DFT results

## orthorhombic ordered Sn0.5Ge0.25Si0.25N in Pma2
SevenNet-0 (machine-learned potential) results
Debye temperature from elastic constants: 379.5 K

## monoclinic NbHf5C6 in C2/m
DFT-PBE results
Debye temperature from elastic constants: 573.8 K

## MgCdS2O8 in Amm2
MACE-MPA-0 (machine-learned potential) results
Debye temperature from elastic constants: 406.6 K

## trigonal Ag2Li in P-3m1
DFT-PBE results
Debye temperature from elastic constants: 218.2 K

## cubic ordered Zn0.25Cd0.75O in P-43m
DFT-r2SCAN results
Debye temperature from elastic constants: 242.7 K

## cubic AgAl3 in Pm-3m
EAM (force field) results
Debye temperature from elastic constants: 317.8 K

## trigonal Sn2LaCa3 in P-3m1
PET-MAD-S 1.6 (machine-learned potential) results
Debye temperature from elastic constants: 253.6 K

## monoclinic ZrGeSi4N8 in Pm
GFN1-xTB (tight binding) results
Debye temperature from elastic constants: 519.7 K

## monoclinic ordered Mg0.5Zn2.5Al2N4 in C2
PET-OMAD-S+D3(BJ) (machine-learned potential) results
Debye temperature from elastic constants: 400.0 K

## tetragonal ordered Ta0.5Nb0.5Te4 in P422
DFT-PBEsol results
Debye temperature from elastic constants: 184.2 K

## monoclinic Al3Sc2YN6 in P2/m
PET-MAD-S 1.6+D3(BJ) (machine-learned potential) results
Debye temperature from elastic constants: 851.0 K

## triclinic LaB2O4Br in P-1
MACE-MPA-0 (machine-learned potential) results
Debye temperature from elastic constants: 376.7 K

## orthorhombic ordered AlP0.6As0.4 in Imm2
PET-MAD-S 1.6 (machine-learned potential) results
Debye temperature from elastic constants: 463.8 K

## orthorhombic Ir2Ca2S5O in Amm2
SevenNet-l3i5 (machine-learned potential) results
Debye temperature from elastic constants: 218.9 K

## L12 PdNi3
DFT-PBE results
Debye temperature from elastic constants: 421.8 K

## trigonal WRb3CsSeO6 in P3
PET-OMat-S+D3(BJ) (machine-learned potential) results
Debye temperature from elastic constants: 145.1 K

## orthorhombic Sn8AuPd in C222
DFT-PBEsol results
Debye temperature from elastic constants: 188.3 K

## Li2ZrMoO6 in R-3
DFT (LDA) results
Debye temperature from elastic constants: 630.5 K

## orthorhombic Bi2CdO6 in Pmn21
MACE-MPA-0 (machine-learned potential) results
Debye temperature from elastic constants: 327.0 K

## CuAu-ordered In0.5Ga0.5P in P-4m2
PBE+D4 results
Debye temperature from elastic constants: 348.8 K

## monoclinic NbScO4 in C2/c
DFT-PBE results
Debye temperature from elastic constants: 464.9 K

## monoclinic AlGaSe3 in Cc
DFT-PBE results
Debye temperature from elastic constants: 237.6 K

## tetragonal ordered Al0.5In0.5N in P-4m2
optB88-vdW results
Debye temperature from elastic constants: 523.4 K

## Ti2PtNiGe2 in R3m
DFT-PBEsol results
Debye temperature from elastic constants: 386.5 K